Co2NiSi6 (space group C2/m), C2/m order | MACE-MPA-0 (machine-learned potential) | energy of formation -0.5 eV/atom
Ru1 Si1 Zr1 (space group P-62m, #189) | r²SCAN | energy of formation -1.0 eV/atom
WC-type VN (space group P-6m2, #187) | r²SCAN | energy of formation -1.4 eV/atom; vs experimental value: VN (Fm-3m): formation enthalpy = -52 kcal/mol (298 K)
C8 Hf3 Ta5 (space group R-3m, #166) | MACE-MPA-0 (machine-learned potential) | energy of formation -0.8 eV/atom
Ag1 Al1 Ca1 Li1 (space group F-43m, #216) | SevenNet-l3i5 (machine-learned potential) | energy of formation -0.2 eV/atom
Co1 Cu1 Mo2 (space group P3m1, #156) | r²SCAN | energy of formation 0.4 eV/atom
B1 Cr1 (space group Pnma, #62) | MACE-MPA-0 (machine-learned potential) | energy of formation -0.5 eV/atom; vs experimental value: B1 Cr1 (orthorhombic, Cmcm): formation enthalpy = -75.4 kJ/mol
Ni1 Si2 (space group I4/mmm, #139) | AM05 | energy of formation -0.1 eV/atom; vs experimental value: Ni1 Si2 (Fm-3m): formation enthalpy = -94.2 kJ/mol (298 K)
Ni1 Pt2 Si4 Ti1 (space group Pm, #6) | LDA (remark: doubtful: it includes the strain energy of another functional's geometry) | energy of formation -0.6 eV/atom
ordered Sc0.25Al0.75N (space group P3m1, #156) | PET-OMat-S+D3(BJ) (machine-learned potential) | energy of formation -1.5 eV/atom
SnMoS2Se2 (space group P-6m2) | PET-OMat-S (machine-learned potential) (remark: doubtful: it includes the strain energy of another functional's geometry) | energy of formation -0.3 eV/atom
As1 In6 P5 (space group P-4m2, #115) | LDA | energy of formation -0.2 eV/atom
I1 Se8 Ta2 (space group I422, #97) | TPSS (remark: doubtful: it includes the strain energy of another functional's geometry) | energy of formation -0.6 eV/atom
Al1 B1 Ga2 N4 (space group Pm, #6) | LDA (remark: doubtful: it includes the strain energy of another functional's geometry) | energy of formation -0.9 eV/atom
InGaPSb (space group Ima2) | GGA-PBEsol (remark: doubtful: it includes the strain energy of another functional's geometry) | energy of formation -0.1 eV/atom
Ga2 O5 Zn2 (space group P63/mmc, #194) | revPBE (remark: doubtful: it includes the strain energy of another functional's geometry) | energy of formation -1.5 eV/atom